Experiment gives unstrained AlF3 (R-3c) a band gap of 11.0 eV (approximate value). With DFT (r2SCAN), we obtain for α-AlF3 (R-3c) (biaxially strained by +2% in the (0001) plane) a theoretical smallest direct gap of 8.607 eV.

With PBE+SOC, we obtain for cubic ordered Ta0.75Nb0.25C (Pm-3m) (biaxially strained by +0.8% in the (001) plane) a density of states at the Fermi level of 0.357 states/eV per atom.

Calculations on tetragonal ordered CdSe0.25Te0.75 (P-4m2) (lattice fixed to that of Hg4SeTe3) with HSE03 yield a theoretical band gap of 1.24 eV.

With PET-OMat-S (machine-learned potential), we obtain for Co2PtPd (Cmmm) (-1% uniaxial strain along [001]) a uniaxial stress, positive in tension of -2.844 GPa.

With r2SCAN+D3(BJ), we obtain for Sc3In2N5 (I4/mmm) a mean electron mass of 0.30 electron masses.

With PW91, we obtain for tetragonal Zr2HfSiO8 (P-4m2) (remark: doubtful) a hole mass (harmonic mean over directions) of 1.368 m_e.

With GFN1-xTB (tight binding), we obtain for orthorhombic Ge3Si11 (Imm2) (pressurized to 3 GPa) a volume of 21.7 Å³ per atom.

Calculations on cubic In2O (Pn-3m) with DFT (PBEsol) yield a density of states at the Fermi level of 0.483 states/eV per atom.